DFT results

At the r2SCAN+rVV10 level, Te$_2$S$_5$ [P4$_2$/nmc, #137] shows a density of 4.27 g/cm³, an energy above competing phases of 328 meV/atom, a cohesive energy of 2.58 eV/atom and a states at Fermi level of 0.32 per eV per atom.

According to r2SCAN+U, trigonal Au₂MoO₆Ru [No. 143] has a density of 8.53 g/cm³, an energy above competing phases of 79 meV/atom and a states at Fermi level of 0.17 per eV per atom.

At the DFT-r2SCAN level, MnFeAs$_2$ [Pmn2$_1$, #31] shows a density of 6.98 g/cm³, a cohesive energy of 3.63 eV/atom and a states at Fermi level of 0.287 per eV per atom.

According to DFT-r2SCAN, TaMoMn$_4$ [F$\bar{4}$3m, #216] has a density of 9.77 g/cm³, an energy above competing phases of 110 meV/atom, a cohesive energy of 4.38 eV/atom and a states at Fermi level of 1.03 per eV per atom.

According to r2SCAN+rVV10, Y$_2$Zn$_2$Se$_5$ [C2/m, #12] has a density of 4.97 g/cm³, an energy above competing phases of 60 meV/atom and a cohesive energy of 4.37 eV/atom.

At the DFT-r2SCAN level, BaFeTe$_3$ [Amm2, #38] shows a density of 6.00 g/cm³, an energy above competing phases of 320 meV/atom, a cohesive energy of 3.29 eV/atom and a states at Fermi level of 0.41 per eV per atom.

According to DFT-r2SCAN, Al$_4$SiC$_2$ [P3m1, #156] has a density of 2.83 g/cm³, an energy above competing phases of 91 meV/atom, a cohesive energy of 4.96 eV/atom and a states at Fermi level of 0.18 per eV per atom.

At the DFT-r2SCAN level, Cs$_4$OI$_2$ [I4/mmm, #139] shows a density of 4.01 g/cm³, an energy above competing phases of 26 meV/atom and a cohesive energy of 2.67 eV/atom.

At the r2SCAN+rVV10 level, GeRu$_2$O$_7$ [C2/c, #15] shows a density of 6.38 g/cm³, an energy above competing phases of 15 meV/atom and a cohesive energy of 5.05 eV/atom.

According to r2SCAN+U, PtAu$_2$CrO$_6$ [Imma, #74] has a density of 10.51 g/cm³, an energy above competing phases of 46 meV/atom and a states at Fermi level of 0.19 per eV per atom.

At the r2SCAN+U level, CuVF$_4$ [P2$_1$, #4] shows a density of 4.03 g/cm³ and an energy above competing phases of 137 meV/atom.

According to r2SCAN+rVV10, MgPtP2 [P-3m1] has a density of 6.88 g/cm³, a cohesive energy of 4.31 eV/atom and a states at Fermi level of 0.279 per eV per atom.

According to DFT-r2SCAN, BaHfAg4 [Pmma] has a density of 8.37 g/cm³, an energy above competing phases of 25 meV/atom, a cohesive energy of 3.48 eV/atom and a states at Fermi level of 0.41 per eV per atom.

According to r2SCAN+rVV10, Ca$_3$RhBi$_3$ [Pnma, #62] has a density of 6.52 g/cm³, an energy above competing phases of 89 meV/atom, a cohesive energy of 3.63 eV/atom and a states at Fermi level of 0.35 per eV per atom.

According to DFT-PBEsol, MnFeAl$_2$ [I4/mmm, #139] has a density of 5.69 g/cm³, an energy above competing phases of 68 meV/atom and a states at Fermi level of 0.91 per eV per atom.

At the DFT-r2SCAN level, BaBe6Si2P2 [C2/m] shows a density of 3.13 g/cm³, a cohesive energy of 3.90 eV/atom and a states at Fermi level of 0.149 per eV per atom.